Computed values

trigonal Cd2STe (No. 156)
functional: PBEsol
bulk modulus: 49 GPa

tetragonal K2TaBiO6 (No. 123)
functional: PET-OMat-S (machine-learned potential)
bulk modulus: 116 GPa